| Formula | Space group | System | Method | Result |
|---|---|---|---|---|
| La2MgPd2 | P4/mbm | (211) surface | r²SCAN | workfunction 2.98 eV |
| wurtzite AlN | P63mc | Ge on N's site | r²SCAN, against HSE06's band edges | EC − ED 3.11 eV; acceptor charge transition level referenced to the VBM 3.11 eV; deepest defect transition level, from the nearer of the VBM and CBM 2.49 eV; defect luminescence band maximum 2.43 eV; classical capture barrier 2.18 eV |
| Mg2CdTe3 | P3m1 | neutral V_Cd defect, μ_Cd at the Cd-rich limit | r²SCAN+rVV10 | defect formation enthalpy ΔHf 3.22 eV |
| Nb4GaC2 | P63/mmc | (0001)-oriented surface | the study of adsorption in HSE06+D4 (starting from r²SCAN's structures) | adsorption energy of oxygen from HSE06 with the D4 dispersion correction -2.818 eV |
| Cs4Sc4AsP7S28 | P1 | - | HSEsol | ΔEf -0.96 eV per atom |
| CePdGa6 | P4/mmm | - | r²SCAN | mass density 7.37 g cm⁻³; energy relative to competing phases -19 meV/atom; crystal binding energy relative to isolated atoms 3.69 eV per atom; electronic density of states at the Fermi level N(EF) 0.33 per eV per atom |
| Mg16Hf7MoO32 | C2/m | - | r²SCAN | modulus of elasticity in shear 64 GPa; Young's modulus (Y) 166 GPa |
| BaSiO3 (barium metasilicate) | P4mm | - | r²SCAN+rVV10 | volume 12.4 Å3/atom |